compound; symmetry; system; functional; remark; formation energy with Fermi level in mid gap [eV]
GeTa₂O₆; Cc; Oᵢ, at the chemical potential limit most favorable to the defect; r²SCAN with HSE06 band edges; -; 1.82
ZnTe; P63mc; O on Te's site, site 2b at 1/3 2/3 0.84, in the growth that favours it most; r²SCAN+rVV10 with HSE06 band edges; -; 1.61
ZB InAs; -; Ge_In, at the chemical potential limit most favorable to the defect; r²SCAN+rVV10 with HSE06 band edges; -; 0.08
VRuAs; F-43m; Hᵢ, at the chemical potential limit most favorable to the defect; r²SCAN with HSE06 band edges; further charges may be stable; 1.53
ordered Hg₀.₂₅Cd₀.₇₅S; P-43m; S_Hg, at the chemical potential limit most favorable to the defect; r²SCAN+rVV10 with HSE06 band edges; -; 2.06
ordered MgBr₀.₅Cl₁.₅; R-3m; Li_Mg, at (0, 0, 0) on Wyckoff site 3a, growth optimized to form this defect; r²SCAN+rVV10 with HSE06 band edges; further charges may be stable; 0.29
rhombohedral Bi2Te3; R-3m; Te vacancy, site 6c at 0 0 0.21, in the growth that favours it most; r²SCAN+rVV10 with HSE06 band edges; further charges may be stable; 1.17
CaIr₂P₂; P3₂21; Si_P, at the chemical potential limit most favorable to the defect; r²SCAN with HSE06 band edges; -; 0.27